Calculated properties

Formula & Space group & Functional & Result \\
\hline
Br1 Cl2 Na1 & R-3m & r2SCAN, of the electrons alone, at long wavelengths & optical refractive index 1.753; refractive index anisotropy (Δn) 0.738 \\
ZrTiInC & P-6m2 & DFT (PBEsol) & resistivity of a square wire of width 8 nm at 300 K 18.8 uOhm cm \\